DFT results

Au₂KRbS₂ in Amm2 by SOGGA (remark: doubtful: it relaxed to a cell whose proportions differ from the given one's by over 8%) -> theoretical widest gap near the Fermi level 1.775 eV, theoretical gap between filled and empty levels 1.775 eV
MgIn4Ga4 in I4/mmm, neutral He interstitial, 27-atom cell by r2SCAN+SOC (remark: doubtful) -> density of states within about 0.4 eV of the Fermi level 0.354 states/eV per atom